First-principles data

Within harmonic transition-state theory on rev-vdW-DF2, the bond scission of adsorbed CH3CCHC that gives CH2CCHC* and H* on rhodium (100) (remark: this method missed its lab check on barriers) is found to have a log10 of the forward rate constant in s⁻¹ at 200 °C of 7.6, a log10 of the forward rate constant in s⁻¹ at 300 °C of 8.5, a log10 of the forward rate constant in s⁻¹ at 400 °C of 9.1 and a lg(k_rev/s⁻¹) at 300 °C, site-normalised, unit coverages of 5.7. Within harmonic transition-state theory on r2SCAN+rVV10//rev-vdW-DF2, the bond scission of adsorbed CFO that gives CO* and F* on iridium (100) (remark: the same calculation in rev-vdW-DF2 missed its lab check on barriers) is found to have a log10 of the forward rate constant in s⁻¹ at 200 °C of 8.2, a log10 of the forward rate constant in s⁻¹ at 300 °C of 9.1, a log10 of the forward rate constant in s⁻¹ at 400 °C of 9.7 and a lg(k_rev/s⁻¹) at 300 °C, site-normalised, unit coverages of 0.4.